Computed values

Formula; Space group; Case; Theory; Distance from the Ag atom to its nearest neighbour, Se (charge +2) [Å]; Displacement of the Ag atom from the lattice site (charge +2) [Å]; Distance from the Ag atom to its nearest neighbour, Se (charge +1) [Å]; Displacement of the Ag atom from the lattice site (charge +1) [Å]; Distance from the Ag atom to its nearest neighbour, Se (charge 0) [Å]; Displacement of the Ag atom from the lattice site (charge 0) [Å]
tetragonal ordered Mg₀.₅Zn₀.₅Se; P4̄m2; substitutional silver impurity at the zinc site (Ag(Zn)), an ordered alloy; DD-RSH-CAM; 2.46; 1.02; 2.53; 0.13; 2.60; 0.03